InGaZnO₄ with an amorphous structure, O atom (bonded to 3 In; 2.85 Å from the defect) at an O vacancy holding two H (charge 0; as two H on metals; the missing O was bonded to 1 In, 1 Ga and 1 Zn; nearest metals Ga at 1.9 Å, Zn at 2.3 Å, In at 2.5 Å, Ga at 2.8 Å and Ga at 3.1 Å); DFT (r2SCAN) (remark: such values missed their lab check; a learned potential made the glass; includes a lasting rearrangement of the glass); quadrupole coupling C_Q of ¹⁷O: 3.96 MHz; field-gradient asymmetry η: 0.36